First-principles data

With GGA-PBEsol, we obtain for MgPbSSe (space group P-6m2) an elastic modulus C13 of 40.95 GPa, an elastic modulus C33 of 135.4 GPa, an elastic modulus C44 of 27.15 GPa, a Poisson's ratio from the Hill-averaged bulk and shear moduli of 0.312, a longitudinal sound velocity v_l (polycrystalline) of 3.952 km/s and a polycrystalline shear wave velocity of 2.064 km/s.
Calculations on Fe6CoPd3Ni2 (space group P4mm) with r²SCAN yield an elastic modulus C13 of 149.5 GPa, an elastic modulus C33 of 261.4 GPa, an elastic modulus C44 of 96.50 GPa, a largest local spin magnetic moment μ_spin of 3.248 μB and a Poisson's ratio from the Hill-averaged bulk and shear moduli of 0.318.
With GGA-PBEsol, we obtain for ordered MgSn0.5Si0.5P2 (space group I-4) an elastic modulus C13 of 56.89 GPa, an elastic modulus C33 of 80.27 GPa, an elastic modulus C44 of 41.89 GPa, a Poisson's ratio from the Hill-averaged bulk and shear moduli of 0.313, a longitudinal sound velocity v_l (polycrystalline) of 6.028 km/s and a polycrystalline shear wave velocity of 3.146 km/s.
Calculations on CoPt2Ni2 (space group R3m) with GGA-PBEsol yield an elastic modulus C13 of 148.8 GPa, an elastic modulus C33 of 394.3 GPa, an elastic modulus C44 of 75.72 GPa, a largest local spin magnetic moment μ_spin of 1.878 μB, a Poisson's ratio from the Hill-averaged bulk and shear moduli of 0.316 and a longitudinal sound velocity v_l (polycrystalline) of 5.092 km/s.
With GGA-PBEsol, we obtain for Cs2CdGeTe4 (space group I-42m) an elastic modulus C13 of 7.47 GPa, an elastic modulus C33 of 48.45 GPa, an elastic modulus C44 of 5.25 GPa, a Poisson's ratio from the Hill-averaged bulk and shear moduli of 0.311, a longitudinal sound velocity v_l (polycrystalline) of 2.235 km/s and a polycrystalline shear wave velocity of 1.172 km/s.
With GGA-PBEsol, we obtain for NiCuZnAl (space group P4mm) an elastic modulus C13 of 139.0 GPa, an elastic modulus C33 of 168.5 GPa, an elastic modulus C44 of 111.1 GPa and a Poisson's ratio from the Hill-averaged bulk and shear moduli of 0.342.
Calculations on Pt7Ni2 (space group P-31m) with GGA-PBEsol yield an elastic modulus C13 of 193.4 GPa, an elastic modulus C33 of 405.7 GPa, an elastic modulus C44 of 77.95 GPa, a largest local spin magnetic moment μ_spin of 0.861 μB, a Poisson's ratio from the Hill-averaged bulk and shear moduli of 0.348 and a longitudinal sound velocity v_l (polycrystalline) of 4.501 km/s.
Calculations on K3In2Br5 (space group I4/mmm) with GGA-PBEsol yield an elastic modulus C13 of 5.98 GPa, an elastic modulus C33 of 41.21 GPa, an elastic modulus C44 of 3.64 GPa, a Poisson's ratio from the Hill-averaged bulk and shear moduli of 0.317, a longitudinal sound velocity v_l (polycrystalline) of 2.769 km/s and a polycrystalline shear wave velocity of 1.434 km/s.
Calculations on CaGa2SiN4 (space group I-42m) with GGA-PBEsol yield an elastic modulus C13 of 140.8 GPa, an elastic modulus C33 of 133.3 GPa, an elastic modulus C44 of 124.0 GPa, a Poisson's ratio from the Hill-averaged bulk and shear moduli of 0.302, a longitudinal sound velocity v_l (polycrystalline) of 7.216 km/s and a polycrystalline shear wave velocity of 3.844 km/s.
With rVV10, we obtain for SnZnSSe (space group P3m1) an elastic modulus C13 of 11.80 GPa, an elastic modulus C33 of 30.97 GPa, an elastic modulus C44 of 6.71 GPa and a Poisson's ratio from the Hill-averaged bulk and shear moduli of 0.289.
Calculations on Bi2S2Se (space group R-3m) with rVV10 yield an elastic modulus C13 of 23.65 GPa, an elastic modulus C33 of 42.46 GPa, an elastic modulus C44 of 22.50 GPa and a Poisson's ratio from the Hill-averaged bulk and shear moduli of 0.260.
Calculations on Ba2LaAu (space group P4mm) with GGA-PBEsol yield an elastic modulus C13 of 8.88 GPa, an elastic modulus C33 of 25.49 GPa, an elastic modulus C44 of 8.50 GPa, a Poisson's ratio from the Hill-averaged bulk and shear moduli of 0.260, a longitudinal sound velocity v_l (polycrystalline) of 2.270 km/s and a polycrystalline shear wave velocity of 1.292 km/s.
Calculations on ScRhPtIn (space group I-4m2) with GGA-PBEsol yield an elastic modulus C13 of 145.7 GPa, an elastic modulus C33 of 229.5 GPa, an elastic modulus C44 of 90.77 GPa, a Poisson's ratio from the Hill-averaged bulk and shear moduli of 0.318, a longitudinal sound velocity v_l (polycrystalline) of 4.749 km/s and a polycrystalline shear wave velocity of 2.452 km/s.
With GGA-PBEsol, we obtain for ScZrTaO6 (space group P42nm) an elastic modulus C13 of 144.1 GPa, an elastic modulus C33 of 449.5 GPa, an elastic modulus C44 of 93.07 GPa, a Poisson's ratio from the Hill-averaged bulk and shear moduli of 0.300, a longitudinal sound velocity v_l (polycrystalline) of 7.315 km/s and a polycrystalline shear wave velocity of 3.907 km/s.
Calculations on MnCo3Ga4 (space group P4/mmm) with GGA-PBEsol yield an elastic modulus C13 of 155.4 GPa, an elastic modulus C33 of 195.2 GPa, an elastic modulus C44 of 120.1 GPa, a largest local spin magnetic moment μ_spin of 2.391 μB, a Poisson's ratio from the Hill-averaged bulk and shear moduli of 0.306 and a longitudinal sound velocity v_l (polycrystalline) of 5.616 km/s.
With GGA-PBEsol, we obtain for TaPt (space group P4/nmm) an elastic modulus C13 of 190.9 GPa, an elastic modulus C33 of 371.0 GPa, an elastic modulus C44 of 135.0 GPa and a Poisson's ratio from the Hill-averaged bulk and shear moduli of 0.343.
With rVV10, we obtain for SrCdAsI (space group R-3m) an elastic modulus C13 of 14.26 GPa, an elastic modulus C33 of 36.01 GPa, an elastic modulus C44 of 9.71 GPa and a Poisson's ratio from the Hill-averaged bulk and shear moduli of 0.279.
With GGA-PBEsol, we obtain for MgIn2Ga (space group I-4m2) an elastic modulus C13 of 41.29 GPa, an elastic modulus C33 of 61.64 GPa, an elastic modulus C44 of 10.06 GPa, a Poisson's ratio from the Hill-averaged bulk and shear moduli of 0.406, a longitudinal sound velocity v_l (polycrystalline) of 3.156 km/s and a polycrystalline shear wave velocity of 1.257 km/s.
Calculations on Co2Pt3 (space group Fmmm) with GGA-PBEsol (remark: doubtful: it relaxed to a cell whose proportions differ from the given one's by over 8%) yield an elastic modulus C13 of 195.6 GPa, an elastic modulus C33 of 357.4 GPa, an elastic modulus C44 of 135.2 GPa, a largest local spin magnetic moment μ_spin of 1.936 μB, a Poisson's ratio from the Hill-averaged bulk and shear moduli of 0.300 and a longitudinal sound velocity v_l (polycrystalline) of 4.899 km/s.
Calculations on Pt3Ni5 (space group P4/mmm) with GGA-PBEsol yield an elastic modulus C13 of 201.9 GPa, an elastic modulus C33 of 287.7 GPa, an elastic modulus C44 of 144.3 GPa, a largest local spin magnetic moment μ_spin of 0.709 μB, a Poisson's ratio from the Hill-averaged bulk and shear moduli of 0.315 and a longitudinal sound velocity v_l (polycrystalline) of 5.080 km/s.
With GGA-PBEsol, we obtain for Mg2Cd3S4Se (space group R3m) an elastic modulus C13 of 39.91 GPa, an elastic modulus C33 of 90.24 GPa, an elastic modulus C44 of 14.49 GPa and a Poisson's ratio from the Hill-averaged bulk and shear moduli of 0.364.
Calculations on MnFe5Ni6 (space group P4/mmm) with GGA-PBEsol yield an elastic modulus C13 of 159.5 GPa, an elastic modulus C33 of 347.2 GPa, an elastic modulus C44 of 150.5 GPa, a largest local spin magnetic moment μ_spin of 2.562 μB and a Poisson's ratio from the Hill-averaged bulk and shear moduli of 0.275.
With GGA-PBEsol, we obtain for AgZnPS4 (space group I-4) an elastic modulus C13 of 37.23 GPa, an elastic modulus C33 of 60.84 GPa, an elastic modulus C44 of 23.76 GPa, a Poisson's ratio from the Hill-averaged bulk and shear moduli of 0.312, a longitudinal sound velocity v_l (polycrystalline) of 4.168 km/s and a polycrystalline shear wave velocity of 2.181 km/s.
With GGA-PBEsol, we obtain for Rh3Cu (space group P-6m2) an elastic modulus C13 of 163.5 GPa, an elastic modulus C33 of 415.6 GPa, an elastic modulus C44 of 74.38 GPa, a Poisson's ratio from the Hill-averaged bulk and shear moduli of 0.319, a longitudinal sound velocity v_l (polycrystalline) of 5.785 km/s and a polycrystalline shear wave velocity of 2.984 km/s.